First-principles data

NiB (P63/mmc) was studied in PBEsol, where its magnetization M equals 0.00 Bohr magnetons per atom.
Within r2SCAN, ReW4B2P (I4/mcm, No. 140) is found to have a magnetization M of 0.00 Bohr magnetons per atom.